Calculated properties

Calculations on AgBiSTe [P4/nmm] with PET-MAD-S 1.6 (machine-learned potential) (remark: doubtful: the cell is unstable against strain in DFT) yield a stiffness matrix element C11 of 71.51 GPa, a stiffness matrix element C12 of 43.00 GPa, a stiffness matrix element C13 of 29.80 GPa, a stiffness matrix element C33 of 48.40 GPa and a stiffness matrix element C44 of -72.25 GPa. With PBEsol, we obtain for Mo<sub>2</sub>IrNiGe<sub>2</sub> [P-4m2] (remark: doubtful: the cell is unstable against strain in DFT) a stiffness matrix element C11 of 202.1 GPa, a stiffness matrix element C12 of 247.4 GPa, a stiffness matrix element C13 of 193.0 GPa, a stiffness matrix element C33 of 428.8 GPa and a stiffness matrix element C44 of 57.33 GPa. Calculations on Zn3Al3Ga2 [R-3m] with r²SCAN (remark: doubtful) yield a stiffness matrix element C11 of 68.40 GPa, a stiffness matrix element C13 of 94.17 GPa, a stiffness matrix element C33 of 101.8 GPa and a stiffness matrix element C44 of 20.26 GPa. Calculations on CsBaTeF [P4/nmm] with SevenNet-0 (machine-learned potential) (remark: doubtful: it relaxed to a cell whose proportions differ from the given one's by over 8%) yield a stiffness matrix element C11 of 35.19 GPa, a stiffness matrix element C12 of 16.40 GPa, a stiffness matrix element C13 of 23.57 GPa, a stiffness matrix element C33 of 64.74 GPa and a stiffness matrix element C44 of -0.47 GPa. Calculations on MgAu<sub>2</sub>AgAl<sub>2</sub> [P-3m1] with EAM (force field) yield a stiffness matrix element C11 of 144.2 GPa, a stiffness matrix element C12 of 83.37 GPa, a stiffness matrix element C13 of 64.16 GPa, a stiffness matrix element C33 of 142.4 GPa and a stiffness matrix element C44 of 13.11 GPa. Calculations on Cs2PbCl6 [P-3m1] with SevenNet-l3i5 (machine-learned potential) (remark: doubtful: it relaxed to a cell whose proportions differ from the given one's by over 8%) yield a stiffness matrix element C11 of 17.65 GPa, a stiffness matrix element C12 of 8.03 GPa, a stiffness matrix element C13 of 4.93 GPa, a stiffness matrix element C33 of 5.53 GPa and a stiffness matrix element C44 of -0.08 GPa. With PET-OMAD-S (machine-learned potential), we obtain for Sc<sub>3</sub>Sn<sub>5</sub> [P-62m] a stiffness matrix element C11 of 26.44 GPa, a stiffness matrix element C12 of 103.2 GPa, a stiffness matrix element C13 of 55.92 GPa, a stiffness matrix element C33 of 95.65 GPa, a stiffness matrix element C44 of 25.05 GPa and a maximum zone-centre vibrational frequency of the computational cell of 192.8 cm^-1. Calculations on MnC4N6 [P42/mnm] with PET-OMat-S+D3(BJ) (machine-learned potential) (remark: not the ground state) yield a stiffness matrix element C11 of 11.03 GPa, a stiffness matrix element C12 of 35.29 GPa, a stiffness matrix element C13 of 45.28 GPa, a stiffness matrix element C33 of 171.9 GPa and a stiffness matrix element C44 of 5.39 GPa. With MACE-MPA-0 (machine-learned potential), we obtain for Rb<sub>2</sub>OsO<sub>4</sub> [I-42m] (remark: doubtful: it relaxed to a cell whose proportions differ from the given one's by over 8%) a stiffness matrix element C11 of 32.74 GPa, a stiffness matrix element C12 of 14.94 GPa, a stiffness matrix element C13 of 7.94 GPa, a stiffness matrix element C33 of 14.73 GPa and a stiffness matrix element C44 of 0.29 GPa. Calculations on Zn<sub>4</sub>CuNiSe<sub>8</sub> [F-43m] with PET-OMat-S (machine-learned potential) yield a stiffness matrix element C11 of 87.18 GPa, a stiffness matrix element C12 of 53.58 GPa, a stiffness matrix element C44 of -109.8 GPa, a maximum zone-centre vibrational frequency of the computational cell of 222.1 cm^-1 and a ΔE<sub>mix</sub> vs. F-43m Zn<sub>5</sub>NiSe<sub>8</sub> and F-43m Cu<sub>5</sub>NiSe<sub>8</sub> of 16.59 meV/atom. With MACE-MPA-0 (machine-learned potential), we obtain for InGa<sub>4</sub>Bi [F-43m] a stiffness matrix element C11 of 41.88 GPa, a stiffness matrix element C12 of 42.09 GPa and a stiffness matrix element C44 of 3.46 GPa. Calculations on TiTa5Ge3 [R3] with PET-OMat-S (machine-learned potential) (remark: doubtful: the cell is unstable against strain in DFT) yield a stiffness matrix element C11 of 191.3 GPa, a stiffness matrix element C12 of 114.5 GPa, a stiffness matrix element C13 of 116.7 GPa, a stiffness matrix element C33 of 249.2 GPa and a stiffness matrix element C44 of 60.26 GPa. Calculations on MgSnCoF<sub>6</sub> [P312] with CHGNet 0.3.0 (machine-learned potential) yield a stiffness matrix element C11 of 60.06 GPa, a stiffness matrix element C12 of 54.84 GPa, a stiffness matrix element C13 of 27.48 GPa, a stiffness matrix element C33 of 35.31 GPa and a stiffness matrix element C44 of 18.51 GPa. Calculations on Mg<sub>2</sub>LaZn<sub>4</sub> [I4/mmm] with PBEsol yield a stiffness matrix element C11 of 122.3 GPa, a stiffness matrix element C12 of 40.79 GPa, a stiffness matrix element C13 of 37.71 GPa, a stiffness matrix element C33 of 81.72 GPa and a stiffness matrix element C44 of -13.54 GPa. With PET-MAD-S 1.6 (machine-learned potential), we obtain for Al<sub>2</sub>Te<sub>2</sub>Se [I4<sub>1</sub>md] a stiffness matrix element C11 of 58.34 GPa, a stiffness matrix element C12 of 14.31 GPa, a stiffness matrix element C13 of 6.85 GPa, a stiffness matrix element C33 of 36.45 GPa, a stiffness matrix element C44 of 13.57 GPa and a maximum zone-centre vibrational frequency of the computational cell of 420.9 cm^-1. With SevenNet-l3i5 (machine-learned potential), we obtain for TlHgInBr<sub>6</sub> [P312] a stiffness matrix element C11 of 26.18 GPa, a stiffness matrix element C12 of 17.77 GPa, a stiffness matrix element C13 of 9.01 GPa, a stiffness matrix element C33 of 11.07 GPa, a stiffness matrix element C44 of 4.95 GPa and a maximum zone-centre vibrational frequency of the computational cell of 152.7 cm^-1.